Calculated properties

compound & space group & system & theory & remark & result \\
\hline
monoclinic Sc4SiGeS2 & P2/m, #10 & - & DFT (PBEsol) & - & a 6.402 Å; length of lattice vector b 3.697 Å; unit-cell edge length c 6.620 Å; volumetric mass density 3.859 g/cc; mean nearest-neighbour (NN) spacing 2.635 Å; average bond length from Si to its 6 closest atoms 2.662 Å \\
orthorhombic Y2PdAu3Ga4 & C222, #21 & Sn_Ga center (site 2 of 3), 1 in 12 & DFT (PBEsol) & - & substitution energy E_sub 0.4 eV \\
ZrRhAs & F-43m & - & WC & doubtful: it includes the strain energy of another functional's geometry & formation energy per atom -1.0 eV per atom \\
In2Se5 & I4/m & (100) surface, 10.9 Å film & BLYP+D3 & doubtful: it includes the strain energy of another functional's geometry & γ_surf 0.4 J m⁻² \\
orthorhombic In8P6AsSb & Amm2, #38 & neutral V_In center (next to 1 As, 2 P and 1 Sb), 32-atom cell & hybrid DFT (HSE06) & doubtful & total spin moment per cell 0.000 Bohr magnetons; largest single-site spin moment (m_max) 0.000 Bohr magnetons \\
tetragonal MgPt2Al(110) slab & P4/mmm, #123 & 10.2 Å film & DFT (r2SCAN) & - & vacuum work function 4.5 eV \\
Au2Cu2Sn & I4mm & Pd substituting for Au (10-fold site), 1 in 10 & hybrid DFT (HSE06) & doubtful: it includes the strain energy of another functional's geometry & substitution energy E_sub -0.5 eV \\
wurtzite CdSe & P63mc & Ti substituting for Cd, 12.5% Ti & DFT (PBEsol) & doubtful: the moment doesn't fit the electron count, so bands are partly filled on this k-mesh & total spin moment per cell 1.824 Bohr magnetons; largest single-site spin moment (m_max) 1.283 Bohr magnetons \\
tetragonal ZrIr5P & P4/mmm, #123 & Hf_Zr center, 1 in 4 & hybrid DFT (HSE06) & - & substitution energy E_sub -0.1 eV \\
MnP-type PtGe & Pnma & - & hybrid DFT (HSE06) & - & N(E) within ~0.2 eV of E_F 0.213 states/eV per atom \\
clinopyroxene magnesium metagermanate & - & B_Ge center, 1 in 8 & hybrid DFT (HSE06) & - & substitution energy E_sub 0.6 eV \\
tetragonal ordered MgS0.75Te0.25 & P-4m2, #115 & - & DFT (r2SCAN) & - & median optical transition energy 6.818 eV \\